alpha-quartz SiO2 (P3221, #154), Si-site vacancy, total magnetization (μB): 0 for q = 0, 1 for q = -1, metastable minimum for q = -1 by hybrid DFT (HSE06) (remark: one charge is never the lowest (negative U)) → transition level above valence band (0/-1) 4.40 eV, transition level below conduction band (0/-1) 3.42 eV
electron-impact dissociative attachment of ScCl3(PH3) gas forming ScCl2(PH3) and Cl⁻ by B2GP-PLYP-D3(BJ)//ωB97X-D3(BJ) (remark: not checked against measurements) → thermochemical threshold energy at 0 K 1.90 eV